First-principles data

1. orthorhombic titanium diphosphide (TiP₂) in #62, (100) facet, terminated by P over P and Ti: r2SCAN surface energy 1.30 J/m2
2. monoclinic CaHAsO₄·2H₂O in #9: r²SCAN+rVV10 layer electron affinity 1.71 eV, layer thickness between outermost nuclei 7.30 Å, layer spacing in the crystal 7.66 Å, shortest contact between layers 1.70 Å
3. beta-TeO2 in Pbca, Al on Te's site, in the growth that favours it most: r²SCAN+rVV10 with HSE06 band edges (remark: further charges may be stable) formation energy with Fermi level at valence band top (charge 0) 2.63 eV, formation energy with Fermi level at valence band top (charge -1) 3.52 eV
4. cubic Cu₃Ni in #221, (110) facet, terminated by NiCu over 2 Cu and, on the other side, terminated by 2 Cu over NiCu: r2SCAN mean surface energy 2.06 J/m², mean tensile surface stress averaged over directions 1.5 N/m
5. monoclinic ordered Hf₀.₅Zr₀.₅O₂ in #7, La substituting for Hf neighboring F substituting for O (LaHf–FO), an ordered alloy: HSE06 transition level above valence band (+1/0) 0.58 eV, transition level below conduction band (+1/0) 5.00 eV, transition level above valence band (0/-1) 5.25 eV, transition level below conduction band (0/-1) 0.33 eV, transition level above valence band (-1/-2) 5.27 eV, transition level below conduction band (-1/-2) 0.32 eV
6. In₁.₂₅Ga₀.₇₅O₃ in #167, random alloy: r2SCAN volume 11.6 Å³/atom
7. monoclinic As₄Ca₃Si₂ in #14, (101̄) facet, terminated by Si over SiAs, from the bulk band edges: r2SCAN ionization energy 4.29 eV
8. β-zinc molybdenum oxide, neutral missing Zn atom (VZn), Zn-rich: r2SCAN change of net moment 0.0 μB
9. Mo₀.₅Nb₀.₅Se₂ in #194, random alloy: r²SCAN+rVV10 mean sizes of spin moments in atomic spheres (Mo) 0.19 μB, mean sizes of spin moments in atomic spheres (Nb) 0.18 μB
10. SnGeSe2 in Pmc21, (010) surface, ending in Sn over 2 Se: r²SCAN+rVV10 surface energy 0.37 J/m2
11. orthorhombic AsS₃Sc in #62, Mg substituting for Sc (MgSc), in the growth that favours it most: r²SCAN+rVV10 with HSE06 band edges formation energy with Fermi level at valence band top (charge +1) 0.66 eV, formation energy with Fermi level at valence band top (charge -1) 1.52 eV
12. weberite-type O₇TaY₃ in #20, (110) facet, terminated by O over 2 O and, on the other side, terminated by O over O, O and O: r2SCAN mean surface energy 1.17 J/m², filled surface states above valence top 0.36 eV, mean tensile surface stress averaged over directions 2.0 N/m
13. orthorhombic BaCrF₅ in #19, (010) facet, terminated by half a layer of F over BaCrF, F, half a layer of F and F, from the bulk band edges: r²SCAN+U electron affinity 3.03 eV
14. tetragonal Cd₄SSe₂Te in #121, self-trapped electron: r²SCAN+rVV10 (remark: no self-trapped carrier was found) trapping energy 0.00 eV
15. anti-K2NiF4-type Ba₄OSb₂, (001) facet, terminated by Ba over Sb, from the bulk band edges: HSE06 ionization energy 3.71 eV
16. orthorhombic Li₂O₂Pd in #71, Mg substituting for Li (MgLi), in the growth that favours it most: r²SCAN with HSE06 band edges (remark: further charges may be stable) formation energy with Fermi level at valence band top (charge +1) -0.07 eV, formation energy with Fermi level at valence band top (charge 0) 2.04 eV
17. LaV₀.₇₅Co₀.₂₅O₃ in #14, random alloy: r²SCAN+U energy of formation -3.13 eV/atom
18. ScCrN2 in R-3m, (10-11) surface, ending in half a plane of N over half a plane of Cr, half a plane of N and Sc, from the bulk band edges: r2SCAN ionization energy 4.65 eV
19. hexagonal B₂Ir₃Sc in #191, (101̄0) facet, terminated by half a layer of B over 2 Ir: r2SCAN work function 5.30 eV
20. orthorhombic ordered Sn₀.₇₅Ge₀.₂₅O₂ in #71, (010) facet, terminated by 2 O over Sn₃GeO₄: r2SCAN theoretical gap at face 1.13 eV
21. monoclinic F₂Ge₂Ho₃LiO₈ in #15, F-on-O antisite defect (FO), site 8f at 0.23 0.41 0.67, in the growth that favours it most: r²SCAN with HSE06 band edges formation energy with Fermi level at valence band top (charge +1) -2.47 eV, formation energy with Fermi level at valence band top (charge 0) 2.12 eV, formation energy with Fermi level at valence band top (charge -1) 6.19 eV
22. beta-trisilicon tetranitride in #176, N-on-Si antisite defect (NSi): r²SCAN with HSE06 band edges zero phonon line (electron capture at charge -1) 2.94 eV, relaxation energy (electron capture at charge -1) 2.75 eV
23. tetragonal barium tin tetrafluoride, (001) facet, terminated by Sn over 2 F: r²SCAN+rVV10 surface energy 0.16 J/m2
24. Ruddlesden–Popper SRO327 in #68, (001) facet, terminated by 2 O over Sr₃Ru₂O₃: r2SCAN tensile surface stress averaged over directions 0.4 N/m